Computed values

| crystal | space group | case | functional | remark | result |
|---|---|---|---|---|---|
| AgCuS | Cmcm | (001) biaxial strain, ε = -2% | SevenNet-0 (machine-learned potential) | - | total energy per atom referenced to zero strain 6.539 meV/atom; mean in-plane normal stress in the tension-positive convention -2.820 GPa |
| Ag2O3 | Fdd2 | -2% biaxial strain in the (100) plane | MACE-MPA-0 (machine-learned potential) | - | total energy per atom referenced to zero strain 3.420 meV/atom; mean in-plane normal stress in the tension-positive convention -2.118 GPa |
| Cu2CdSnTe4 | I-42m | +2.4% biaxial strain in the (110) plane, other dimensions held | GGA-PBEsol | - | total energy per atom referenced to zero strain 11.28 meV/atom; mean in-plane normal stress in the tension-positive convention 2.538 GPa |
| Hf₂STe₃ | C2/m | (100)-plane biaxial strain: +3%, cell clamped out of plane | r2SCAN+D3(BJ) | - | total energy per atom referenced to zero strain 15.96 meV/atom; mean in-plane normal stress in the tension-positive convention 2.848 GPa |
| InSe | I4/mmm | (001) biaxial strain, ε = -0.5% | PET-OMat-S (machine-learned potential) | - | total energy per atom referenced to zero strain 0.363 meV/atom; mean in-plane normal stress in the tension-positive convention -0.456 GPa |
| Al₄ZrTi₂O₁₂ | R3̄ | ε = +3% along [112̄0], all other strain components zero | rigid-ion Morse (force field) | - | total energy per atom referenced to zero strain 10.89 meV/atom; tension-positive uniaxial stress 11.54 GPa |
| In2Ga3P4As | Cm | -2% uniaxial strain along [100] | GGA-PBEsol | - | total energy per atom referenced to zero strain 3.648 meV/atom; tension-positive uniaxial stress -2.515 GPa |
| Ag₂HgSnSTe₃ | Cm | (010)-plane biaxial strain: +1.6%, cell clamped out of plane | PET-OMat-S (machine-learned potential) | - | total energy per atom referenced to zero strain 4.205 meV/atom; mean in-plane normal stress in the tension-positive convention 1.246 GPa |
| MgZnO₂ | P3m1 | ε_[112̄0] = +1.5%, uniaxial | GGA-PBEsol | - | total energy per atom referenced to zero strain 0.916 meV/atom; tension-positive uniaxial stress 1.706 GPa |
| Ga3AlPAs3 | Pmm2 | +3% uniaxial strain along [100], other dimensions held | GFN1-xTB (tight binding) | - | total energy per atom referenced to zero strain 6.445 meV/atom; tension-positive uniaxial stress 2.945 GPa |
| FeTi₂Si₂ | C2/m | (001) biaxial strain, ε = -3% | PET-OMat-S (machine-learned potential) | - | total energy per atom referenced to zero strain 26.61 meV/atom; mean in-plane normal stress in the tension-positive convention -10.84 GPa |
| hexagonal TaSi₂ | - | (0001) biaxial strain, ε = +0.75% | CHGNet 0.3.0 (machine-learned potential) | - | total energy per atom referenced to zero strain 0.790 meV/atom; mean in-plane normal stress in the tension-positive convention 1.157 GPa |
| MnFe5CoNi | Immm | +3% biaxial strain in the (001) plane | GGA-PBEsol | doubtful | total energy per atom referenced to zero strain 14.02 meV/atom |
| Pd | - | (111)-plane biaxial strain: +1.5%, cell clamped out of plane | GFN1-xTB (tight binding) | - | total energy per atom referenced to zero strain 7.167 meV/atom; mean in-plane normal stress in the tension-positive convention 4.334 GPa |
| Cd₇HgS₇Se | R3m | ε_[0001] = +2%, uniaxial | r²SCAN | - | total energy per atom referenced to zero strain 2.016 meV/atom; tension-positive uniaxial stress 1.353 GPa |
| Ca₂Au₅Al₂ | P4/mmm | (100) biaxial strain, ε = -1% | SevenNet-l3i5 (machine-learned potential) | - | total energy per atom referenced to zero strain 0.776 meV/atom; mean in-plane normal stress in the tension-positive convention -0.635 GPa |